DFT results

With r2SCAN, we obtain for CsLi2BS3 (Pnma) a B/G ratio of 1.94, a longitudinal wave velocity of 3.94 km s⁻¹, a sound velocity vT (shear mode) of 2.17 km s⁻¹, an average elastic wave velocity vm of 2.42 km s⁻¹, a Debye temp. of 253 K and a minimum lattice thermal conductivity of 0.57 W/(m·K).
Calculations on C11H10N2O5 (P-1, triclinic) with HSE06 yield a computed band gap of 3.55 eV.
With HSE06, we obtain for SnCr2KO8 (P1, triclinic) a max abs(m) in Cr atomic spheres of 0.74 Bohr magnetons.
Calculations on PaSc2K2Se6 (C2/m, monoclinic) with r2SCAN+rVV10 yield a magnetic moment of 0.09 Bohr magnetons per atom.
Calculations on PbLiSb (P4/nmm, tetragonal) with r2SCAN+rVV10 yield an atomic volume of 25.5 Å3/atom.
With r2SCAN, we obtain for YCuPO (P4/nmm) a real permittivity ε′ at 633 nm of 7.1 and an imaginary permittivity ε″ at 633 nm of 2.6.
Calculations on ZrNaKSe3 (C2/c, monoclinic) with r2SCAN+rVV10 yield an abs(CQ) for Na of 1.13 MHz, a maximum sodium nuclear quadrupole resonance (NQR) frequency of 0.577 MHz, an electric field gradient Vzz at Zr of -4.21 ×10²¹ V/m², a (Vxx − Vyy)/Vzz at the Zr site of 0.89, an abs(CQ) for Zr of 17.9 MHz and a maximum zirconium nuclear quadrupole resonance (NQR) frequency of 4.82 MHz.
With r2SCAN, we obtain for FeNi6Pd (P-6m2) a formation energy of 0.01 eV atom⁻¹.
Calculations on Ir2Si3 (P63/mmc, hexagonal) with r2SCAN yield a volume-specific absorption cross-section σ_abs/V of a small sphere in H₂O (400–700 nm) of 18 μm²/μm³ and a volume-specific absorption cross-section σ_abs/V of a small sphere in H₂O (700–1350 nm) of 7.1 μm²/μm³.
With r2SCAN, we obtain for Ir4RhCr3 (I4/mmm, tetragonal) a NN Cr–Ir separation of 2.66 Å and a NN Rh–Ir separation of 2.69 Å.
With r2SCAN, we obtain for Sn3Ag2Ca (Immm, orthorhombic) a plasma frequency ωp of 4.55 eV, an rms Fermi velocity ⟨v_F²⟩^(1/2) of 7.08 ×10⁵ m/s, an interconnect figure of merit ρλ of 18.7 ×10⁻¹⁶ Ω m², a minimum plasma frequency of 3.41 eV, a maximum plasma energy ħω_p of 5.06 eV and a ρλ product along the best axis of 15.8 ×10⁻¹⁶ Ω m².
With r2SCAN+rVV10, we obtain for Y4Ca2Sb3N2 (I4/mmm, tetragonal) a real permittivity ε′ at 633 nm of 8.8 and an imaginary permittivity ε″ at 633 nm of 6.7.